Computed values

one-shot HSE06 on r2SCAN+rVV10 orbitals and geometries gives a Pbcn ZrO₂ (101) slab in vacuum (7 cation layers) (indices defined for lattice constants 5.0, 5.6, 5.2 Å, nothing adsorbed) (remark: not checked against measurements; the Pbcn crystal isn't quite a minimum; the k-mesh can miss a band edge) an EA (bulk band edge, higher-vacuum-level surface) of 1.25 eV and a bulk-referenced electron affinity (lower-vacuum-level side) of 0.65 eV.